DFT results

Task: estimate the PBEsol result for Hg₄ZnSeTe₄ (11-20) in R3m, no. 160 (thickness t = 6.7 Å).
Answer: surface energy γ 0.20 J/m²